Calculations on the reaction CH2C* → CH2* + C* on Ir(100) with r2SCAN+rVV10//rev-vdW-DF2 (remark: not checked against measurements) yield a ΔE of reaction with adsorbates at infinite separation of -0.19 eV.
With RPBE//r2SCAN+rVV10, we obtain for the reaction GeH3* + H* → GeH2* + H2(g) (elimination from an adsorbed fragment; the group's H leaves with the other site's H) at two bonded surface atoms (Ge-GeH3 and Ge-H) on hydrogen-passivated germanium (110) surface outside the reaction site (1.36 nm² simulation cell) (remark: not checked against measurements; other bonds change too) an overall reaction energy, products separated of 1.01 eV, a reaction energy to the adsorbed products, before desorption of 1.04 eV and an energy required to desorb the gaseous product of -0.03 eV.
Calculations on the reaction cyclo[C(CH2CH3)CH(O)CHCHCH]* → (EtCp)* + O* on Rh(100) with optB88-vdW//rev-vdW-DF2 (remark: not checked against measurements) yield a ΔE of reaction with adsorbates at infinite separation of -0.74 eV.
Calculations on the reaction MoOCl4 → MoOCl3* + Cl* (dissociative adsorption) on bare Ta(110) (1.23 nm² cell) with r2SCAN+rVV10 (remark: not checked against measurements; other bonds change too) yield a product energy referenced to the separated reactants of -9.43 eV.